Q: What does scalar-relativistic r²SCAN give for a free pair of neutral manganese and arsenic atoms (for the lowest-energy unrestricted determinant found)?
A: The difference between the numbers of majority- and minority-spin electrons at 0.25 Å is 2, the difference between the numbers of majority- and minority-spin electrons at 0.3 Å is 2, the difference between the numbers of majority- and minority-spin electrons at 0.35 Å is 0.00, the difference between the numbers of majority- and minority-spin electrons at 0.4 Å is 0.00, the difference between the numbers of majority- and minority-spin electrons at 0.45 Å is 0.00 and the difference between the numbers of majority- and minority-spin electrons at 0.5 Å is 0.00.